With r2SCAN+rVV10, we obtain for an Al atom (bonded to 3 Cl, and to O of the surface) of intact adsorbed AlCl3 on pristine (-111) facet of m-HfO2 (coverage 0.76 per nm²) a min. Al-Cl bond distance of 2.09 angstrom, a largest bond length d(Al–Cl) of 2.21 angstrom, an adsorbate–substrate bond distance d(Al–O) of 1.74 angstrom and a height z (z = 0 at the top heavy atom of the adsorbate-free surface) of 1.6 angstrom.